Calculated properties

Task: estimate the DFT (PBEsol) result for neutral Al on the Ta site in Al4 Ru5 Ta1 (P4/mmm) (40-atom cell).
Answer: density of states within about 0.4 eV of the Fermi level 0.618 states/eV per atom

Task: estimate the r2SCAN meta-GGA result for neutral interstitial Sr in As1 Pd4 Sn3 Sr2 (P-4m2) (30-atom cell).
Answer: density of states within about 0.4 eV of the Fermi level 0.460 states/eV per atom

Q: What does r²SCAN+SOC give for an Au substitutional on Ag in Ag2 In1 Sc1 (Fm-3m) (1 in 16)?
A: The density of states within about 0.4 eV of the Fermi level is 0.370 states/eV per atom.

Task: estimate the HSE06 hybrid DFT result for an Ir substitutional on Ru (8-fold site) in Nb1 Ru4 Y3 (P4/mmm) (1 in 16).
Answer: density of states within about 0.4 eV of the Fermi level 0.316 states/eV per atom

Task: estimate the HSE06 hybrid DFT result for Co3 Ni1 P4 (Pm).
Answer: density of states within about 0.4 eV of the Fermi level 0.341 states/eV per atom

Q: What does DFT-LDA give for a neutral Al-site vacancy (next to 8 Al and 4 Ti) in Al4 Mo1 Ti1 (I-4m2) (48-atom cell)?
A: The density of states within about 0.4 eV of the Fermi level is 0.646 states/eV per atom.

Q: What does HSE03 give for Cu substituting for Ta (site 2 of 2) in 4Hb-TaSe2 (P63/mmc) (1 in 12)?
A: The density of states within about 0.4 eV of the Fermi level is 0.462 states/eV per atom.

Task: estimate the DFT-LDA result for Ir2 Li3 Mg2 Zn1 (C222).
Answer: density of states within about 0.4 eV of the Fermi level 0.379 states/eV per atom

Task: estimate the SOGGA result for CsCl-type NiMn.
Answer: density of states within about 0.4 eV of the Fermi level 0.739 states/eV per atom, spin polarisation near the Fermi level -45.65 % and largest spin moment on one atom 3.508 μB

Task: estimate the rVV10 result for V2Pt2S3Se5 (Cm) (remark: doubtful: it relaxed to a cell whose proportions differ from the given one's by over 8%).
Answer: density of states within about 0.4 eV of the Fermi level 0.448 states/eV per atom, spin polarisation near the Fermi level 53.48 % and largest spin moment on one atom 0.995 μB

Q: What does r²SCAN+rVV10 give for Ge1 Pd1 Pt2 (Fmmm)?
A: The density of states within about 0.4 eV of the Fermi level is 0.327 states/eV per atom.

Q: What does HSE12s give for neutral Ti on the Zr site (site 2 of 2) in ordered Hf₀.₂Zr₀.₄Ti₀.₄N (I4mm) (50-atom cell)?
A: The density of states within about 0.4 eV of the Fermi level is 0.341 states/eV per atom.

Task: estimate the TASK result for Cr1 Pd14 V1 (P4/mmm).
Answer: density of states within about 0.4 eV of the Fermi level 1.100 states/eV per atom, spin polarisation near the Fermi level 38.64 % and largest spin moment on one atom 3.667 μB

Task: estimate the vdW-DF2 result for Al1 Cu3 La2 (P6₃/mmc).
Answer: density of states within about 0.4 eV of the Fermi level 0.525 states/eV per atom

Q: What does DFT (PBEsol) give for Cs substituting for Fr in FrVTe2 (C2/c) (12.5% Cs) (remark: doubtful: the moment doesn't fit the electron count, so bands are partly filled on this k-mesh)?
A: The density of states within about 0.4 eV of the Fermi level is 0.713 states/eV per atom, the spin polarisation near the Fermi level is -0.18 %, the net spin moment of the cell is 4.26 μB and the largest spin moment on one atom is 0.747 μB.

Q: What does r²SCAN+SOC give for a neutral Cu-site vacancy in Ag5 Cu1 (P4/mmm) (24-atom cell)?
A: The density of states within about 0.4 eV of the Fermi level is 0.270 states/eV per atom.

Task: estimate the WC result for Cu1 Fe3 Pt4 (P4/mmm).
Answer: density of states within about 0.4 eV of the Fermi level 0.748 states/eV per atom, spin polarisation near the Fermi level -23.23 % and largest spin moment on one atom 2.922 μB

Task: estimate the DFT (PBEsol) result for a Mn substitutional on Cr in L12 CrNi₃ (1 in 8).
Answer: density of states within about 0.4 eV of the Fermi level 1.162 states/eV per atom, spin polarisation near the Fermi level 61.20 %, net spin moment of the cell 17.96 μB and largest spin moment on one atom 3.269 μB

Q: What does vdW-DF2 give for Al4 Ir1 Ni1 Pt2 (Fmm2)?
A: The density of states within about 0.4 eV of the Fermi level is 0.338 states/eV per atom.

Task: estimate the DFT-LDA result for Co3Pd4Ni (P-6m2).
Answer: density of states within about 0.4 eV of the Fermi level 1.992 states/eV per atom, spin polarisation near the Fermi level -12.98 % and largest spin moment on one atom 2.026 μB

Q: What does GFN1-xTB (tight binding) give for a neutral Se-site vacancy (site 8 of 8) in Mo2 Se8 Ta1 W1 (Cm) (24-atom cell)?
A: The density of states within about 0.4 eV of the Fermi level is 0.304 states/eV per atom.

Q: What does HSE12 give for neutral Mg on the Ag site in Ag1 F4 Mg1 (P2₁/c) (24-atom cell)?
A: The density of states within about 0.4 eV of the Fermi level is 0.154 states/eV per atom.

Task: estimate the HSE06 hybrid DFT result for an O substitutional on N (next to 6 Mo) in C1 Mo6 N3 Ti2 (C2) (1 in 9).
Answer: density of states within about 0.4 eV of the Fermi level 0.360 states/eV per atom

Q: What does DFT (PBEsol) give for Hf6PdSb (Pm-3)?
A: The density of states within about 0.4 eV of the Fermi level is 0.926 states/eV per atom, the shear modulus (Hill average) is 57.54 GPa, the Young's modulus (Hill average) is 150.1 GPa, the elastic constant C11 is 238.6 GPa, the elastic constant C12 is 72.03 GPa and the elastic constant C44 is 44.75 GPa.